triclinic Mg₂Cd₂Zn₂SeS₅ in P1
functional: r2SCAN+D3(BJ)
mean high-frequency relative permittivity: 4.941
long-wavelength refractive index n_∞ averaged over polarisation directions: 2.223